## LiSO3F (C2/m)
the RPA on parting layers (on PBE's orbitals, with r2SCAN+rVV10's spacing and relaxation) results
RPA exfoliation energy: 7.6 meV Å⁻²